film of fcc Au(111) on cubic Si(111) by r2SCAN+rVV10 with HSE06 band edges (remark: this method failed a lab check: a barrier's change between two metals on one substrate) -> electron barrier 0.765 eV, hole barrier 0.351 eV [measured: Au on Si: Schottky barrier for electrons = 0.79 eV ((001) face, n-type, not corrected for image-force lowering, internal photoemission yield), Schottky barrier for holes = 0.34 eV (300 K, typical value, clean interface, zero field)]
YSb on AlSb(110) by r2SCAN with HSE06 band edges (remark: this method failed a lab check: a barrier's change between two contacts on one III–V crystal; this method failed a lab check: a barrier's change between two nitrides or other such compounds on Si or Ge) -> electron barrier 1.10 eV, hole barrier 0.473 eV
film of orthorhombic CrB(111) on hexagonal TlInS2(0001) by r2SCAN+rVV10 with HSE06 band edges (remark: this method failed a lab check: a barrier's change between two metals on one substrate) -> electron barrier 0.0891 eV, hole barrier 0.694 eV
Im-3m K(110) on P-6m2 InSe(0001) by r2SCAN+rVV10 with HSE06 band edges (remark: this method failed a lab check: a barrier's change between two metals on one substrate) -> electron barrier 0.0580 eV, hole barrier 1.04 eV